Computed values

trigonal MgZn3S2Se2 [P3m1, no. 156], +3% uniaxial strain along [1-100], other dimensions held
functional: PBE0@PBE
computed band gap Eg: 3.24 eV

BiAsS3, sheet, on the lattice of BiSbS3
functional: TPSS
computed band gap Eg: 1.03 eV

A15 V3Ga [Pm-3n], spins ferromagnetic
functional: DFT-PBE
computed band gap Eg: 0.00 eV
experiment: V3Ga (β, Cr3Si type, Pm-3n): band gap 0 eV (a metal, no gap)

trigonal NbZr2O6 [P-3m1, no. 164]
functional: DFT-PBE
computed band gap Eg: 0.00 eV

PbSrTi2O6 [Fm-3m]
functional: DFT-PBEsol
computed band gap Eg: 1.92 eV
experiment: Pb0.5Sr0.5TiO3 (alloy): optical gap 3.55 eV (film)

orthorhombic NaLaZr2O6 [Amm2, no. 38]
functional: DFT-PBE
remark: doubtful: the cell isn't fully relaxed
computed band gap Eg: 3.37 eV

tetragonal YGaN2 [P-4m2, no. 115]
functional: DFT-r2SCAN
computed band gap Eg: 0.83 eV

SnGeN2 [Ima2]
functional: HSE06@PBE
computed band gap Eg: 1.09 eV

SnHf3O4H6 [Fm-3m], at 12 GPa
functional: DFT-PBE
computed band gap Eg: 0.79 eV

In2AlP3 [Imm2]
functional: revPBE
computed band gap Eg: 1.44 eV

orthorhombic Sn2CSi5 [Cmm2, no. 35]
functional: DFT-r2SCAN
computed band gap Eg: 0.00 eV

trigonal Ti3Ta2NbC6 [P3m1, no. 156], +2.4% biaxial strain in the (0001) plane
functional: DFT-PBEsol
computed band gap Eg: 0.00 eV